amorphous InGaZnO4 quenched at 270 K/ps, Ga atom (bonded to 4 O at 1.81 to 1.94 Å), pristine structure from quench run 5 | LAK on r2SCAN geometries (remark: such values missed their lab check; a learned potential made the glass) | gallium-71 quadrupolar coupling C_Q -24.5 MHz
amorphous Ga2O3, Ga atom (bonded to 4 O; 3.84 Å from the defect) at an O vacancy (charge 0; the missing O was bonded to 3 Ga; nearest metals Ga at 1.3 Å, Ga at 1.8 Å, Ga at 1.9 Å, Ga at 3.2 Å and Ga at 3.4 Å) | HSE06 on r2SCAN geometries (remark: such values missed their lab check; a learned potential made the glass; includes a lasting rearrangement of the glass) | gallium-71 quadrupolar coupling C_Q -9.1 MHz